At the r2SCAN and r2SCAN+rVV10 level, AgCN₄H₄ (P1̄) shows a frequency of the highest polar LO mode of 3472 cm-1.

According to r2SCAN+U, Fe₂Sn(PO₄)₃ (R3̄c) (remark: Force constants that were fitted to randomly displaced supercells do give a clearly imaginary mode, which these waves may have missed) has a constant-volume specific heat capacity at 298 K of 0.585 J/(g K).

At the r2SCAN+U level, V₂Si₄O₁₁ (P1̄) (temp. 300 K) shows a frequency below which phonons contribute 50% of κ_L in 100 nm grains of 75 cm-1 and a frequency below which phonons contribute 90% of κ_L in 100 nm grains of 279 cm-1.

At the HSE06 + spin-orbit coupling level, electrons as charge carriers in Ba₃Sc₂O₅Se (P4/mmm) shows a (PF/τ)_max (300 K, abs(S) ≥ 100 μV/K) of 3.6 ×10¹⁰ W/(m K² s).